crystal  space group  theory  result
CaCuCrSe3  P21/m  r²SCAN  second-order elastic constant C11 69.9 GPa; second-order elastic constant C12 32.6 GPa; second-order elastic constant C13 49.6 GPa; second-order elastic constant C22 137 GPa; second-order elastic constant C23 35.9 GPa; second-order elastic constant C33 105 GPa
Rb2Y2ZrS6  #12  r²SCAN+rVV10  energy above the hull (EAH) 0.0 meV/atom; cohesive energy E_c 5.25 eV atom⁻¹; density 3.41 g/cm3
TiNbSi2Sb2  #99  r²SCAN  Fermi-level DOS including spin-orbit effects 0.32 per eV per atom
Au4ZnGa2  #166  r²SCAN  electric field gradient (EFG) V_zz at gallium nuclei 1.03 ×10²¹ V/m²; Ga-site field-gradient asymmetry parameter 0.00; Ga quadrupolar coupling constant C_Q (absolute value) 4.27 MHz; highest ν_NQR(Ga) 2.14 MHz
Sc2IrCu  #123  r²SCAN  mean atoms-in-molecules (AIM) basin volume for Sc 10.4 Å^3; mean atoms-in-molecules (AIM) basin volume for Ir 26.7 Å^3; mean atoms-in-molecules (AIM) basin volume for Cu 19.4 Å^3
Ba2Pd6AgB  #166  r²SCAN  imaginary part of the dielectric constant due to interband transitions at 0.5 eV 29; imaginary part of the dielectric constant due to interband transitions at 0.75 eV 37; imaginary part of the dielectric constant due to interband transitions at 1 eV 25; imaginary part of the dielectric constant due to interband transitions at 1.25 eV 21; imaginary part of the dielectric constant due to interband transitions at 1.5 eV 20; imaginary part of the dielectric constant due to interband transitions at 2 eV 21
CsRbMoSeS2  #12  r²SCAN+rVV10  average partial charge on cesium by Bader partitioning 0.81 e; average partial charge on rubidium by Bader partitioning 0.82 e; average partial charge on molybdenum by Bader partitioning 1.28 e; average partial charge on selenium by Bader partitioning -0.95 e; average partial charge on sulfur by Bader partitioning -0.98 e
Ge2VO6  #14  r²SCAN+U  G-modulus 52.8 GPa; Young's modulus E 125 GPa; lateral contraction ratio ν 0.18; density 4.34 g/cm3; B 63.4 GPa; A^U 0.34
Li6NiFe(CO3)2(PO4)2  #6  r²SCAN+U  hole effective mass along the a axis 2.9 m0
Ni2CoO2(BO3)  Pbam  r²SCAN+U shifted to the HSE06 gap  n_a(589 nm) 2.26; index of refraction for b-polarized light (589 nm) 2.14; n_c(589 nm) 2.29
LaSnGe2  P4/mmm  r²SCAN  real part of the relative permittivity at 633 nm -17; Im(ε) at 633 nm 21
SrIrSn2Ge  #107  r²SCAN  minimum Ir–Ge interatomic distance 2.36 Å; minimum Ir–Sn interatomic distance 2.64 Å; minimum Sr–Ge interatomic distance 3.43 Å
HfTaNi6  #187  r²SCAN  mean atoms-in-molecules (AIM) basin volume for Hf 11.8 Å^3; mean atoms-in-molecules (AIM) basin volume for Ta 12.8 Å^3; mean atoms-in-molecules (AIM) basin volume for Ni 12.2 Å^3
Rb4La3PuSe8  #166  r²SCAN+rVV10  minimum Pu–Se interatomic distance 2.97 Å; minimum La–Se interatomic distance 3.02 Å; minimum Rb–Se interatomic distance 3.44 Å
C20H14Br4N6O6  #2  r²SCAN+rVV10  effective mass of electrons 35.00 m0
SrLa3Pt  #11  r²SCAN  formation energy per atom -0.5 eV atom⁻¹
L12 CuAu3  -  r²SCAN  density of states at the Fermi level 0.27 per eV per atom
Ca6GaSi2  #71  r²SCAN  mean atoms-in-molecules (AIM) basin volume for Ca 18.0 Å^3; mean atoms-in-molecules (AIM) basin volume for Ga 57.4 Å^3; mean atoms-in-molecules (AIM) basin volume for Si 42.0 Å^3
La4SnBi2  I-42d  r²SCAN+rVV10  average partial charge on lanthanum by Bader partitioning 1.30 e; average partial charge on tin by Bader partitioning -1.89 e; average partial charge on bismuth by Bader partitioning -1.66 e
PtSn5  #140  r²SCAN  unscreened free-carrier plasma energy ħω_p 4.74 eV; lowest bare plasma energy over all polarisations 4.57 eV; energy of the lowest plasmon mode 14.22 eV; plasmonic quality factor −ε_1/ε_2 at 633 nm 0.48; solar absorptance α_s (opaque) 27 %; fraction of daylight transmitted by a 10-nm-thick film 13 %
HgAuF5  P-1  r²SCAN+rVV10 shifted to the HSE06 gap  principal refractive index at 589 nm (axis inclined 55° to c) 1.71; principal refractive index at 589 nm (axis inclined 39° to c) 1.89; n(589 nm) at 31° from the a axis 2.04
Hf2TaSn  #123  r²SCAN  cell volume per atom 21 A^3/atom
CaLaTe2  #194  r²SCAN+rVV10  La quadrupolar coupling constant C_Q (absolute value) 4.95 MHz; highest ν_NQR(La) 1.06 MHz; electric field gradient (EFG) V_zz at tellurium nuclei 0.73 ×10²¹ V/m²; Te-site field-gradient asymmetry parameter 0.00
K2HfSb2O6  #164  r²SCAN+rVV10  m_e* (DOS) 1.2 m0; effective density of states in the conduction band at 300 K 3.4e+19 cm⁻³; ΔE to next CB 0.85 eV; m_h 1.4 m0; valence-band density-of-states effective mass 1.4 m0; valence-band effective DOS at 300 K 4.1e+19 cm⁻³